Calculated properties

Task: estimate the DFT (r2SCAN) result for a film, in (110) orientation, of VCoAs (~8 Å thick, indexed on the ordered crystal's axes, outermost Co replaced by Fe) (remark: doubtful).
Answer: work function φ 4.6 eV

Task: estimate the v2-sregTM result for the CaAuIn (100) surface (space group Pnma, orthorhombic) (thickness t = 10.9 Å).
Answer: work function φ 2.8 eV

Task: estimate the DFT (PBEsol) result for the Ti2Pd2InBi (110) surface (space group I-42d, tetragonal) (thickness t = 8.8 Å).
Answer: work function φ 4.1 eV

Q: What does MS-PBEl give for the 4H hexagonal elemental silver (10-11) surface (thickness t = 9.0 Å)?
A: The work function φ is 4.2 eV.
Measurements on Ag (Fm-3m) find a work function of 4.52 eV.

Task: estimate the GAM result for the Pd3Au2In2Sn (11-20) surface (space group R3m, rhombohedral) (thickness t = 4.4 Å).
Answer: work function φ 4.3 eV

Task: estimate the MS-B86bl result for the (001) surface of Sc3Se2S (space group Immm) (22.8 Å film).
Answer: work function φ 2.9 eV

Q: What does DFT (PBEsol) give for the VW8 (100) surface (space group I4/mmm, tetragonal) (thickness t = 9.4 Å)?
A: The work function φ is 4.3 eV.

Q: What does hybrid DFT (HSE06) give for the Hf4Se (100) surface (space group I-42d, tetragonal) (thickness t = 8.2 Å)?
A: The work function φ is 3.2 eV.

Q: What does HSE12s give for the SrZn2Ge2 (100) surface (space group P4/nmm, tetragonal) (thickness t = 4.3 Å)?
A: The work function φ is 3.8 eV.

Q: What does DFT (LDA) give for the ScPt2Zn (100) surface (space group I-4m2, tetragonal) (thickness t = 7.6 Å)?
A: The work function φ is 4.5 eV.

Q: What does N12 give for the CoNi (10-11) surface (space group R-3m, rhombohedral) (thickness t = 8.5 Å)?
A: The work function φ is 4.4 eV.

Q: What does DFT (PBEsol) give for the Ni2Zn2Ge (10-10) surface (space group P-3m1, trigonal) (thickness t = 3.4 Å)?
A: The work function φ is 4.5 eV.

Q: What does DFT (r2SCAN) give for the NiAuZn3 (010) surface (space group P21/m, monoclinic) (thickness t = 5.5 Å)?
A: The work function φ is 4.5 eV.

Task: estimate the HISS result for a film, in (001) orientation, of RhSb (about 10 Å thick, with germanium in place of the outermost antimony) (remark: doubtful).
Answer: work function φ 4.4 eV

Task: estimate the DFT (r2SCAN) result for a film, in (100) orientation, of Ir2CoZn (thickness ≈ 9 Å) (remark: doubtful).
Answer: work function φ 5.0 eV

Task: estimate the DFT (PBEsol) result for the Mn2Fe3Al4 (10-10) surface (space group P-3m1, trigonal) (thickness t = 3.5 Å).
Answer: work function φ 4.1 eV

Q: What does DFT (PBEsol) give for the Co3CuAl4 (110) surface (space group P2/m, monoclinic) (thickness t = 11.5 Å)?
A: The work function φ is 4.6 eV.

Q: What does r2SCAN+D3(BJ) give for the Cu4ZnAl (010) surface (space group C2/m, monoclinic) (thickness t = 5.2 Å)?
A: The work function φ is 4.3 eV.

Task: estimate the DFT (LDA) result for the (10-10) surface of BaCu2Al (space group R-3m) (3.7 Å film).
Answer: work function φ 3.4 eV

Task: estimate the hybrid DFT (HSE06) result for a film, in (10-10) orientation, of ScZr2Zn6 (thickness ≈ 13 Å, indexed as {11-20} in the underlying hexagonal cell).
Answer: work function φ 4.4 eV

Q: What does HISS give for the PdSn (10-10) surface (space group P63/mmc, hexagonal) (thickness t = 10.6 Å)?
A: The work function φ is 4.5 eV.

Q: What does vdW-DF2 give for the (11-20) surface of PtPd2Au (space group C2/m) (5.6 Å film)?
A: The work function φ is 5.3 eV.

Q: What does DFT (PBEsol) give for a film, in (10-10) orientation, of Ti3Ni3GeSi2 (~10 Å thick, indexed on the ordered crystal's axes, outermost Si replaced by Pb)?
A: The work function φ is 3.9 eV.

Q: What does hybrid DFT (HSE06) give for a (110) film of MgHfZrAg (about 9 Å thick, with Au for the outermost Ag)?
A: The work function φ is 3.8 eV.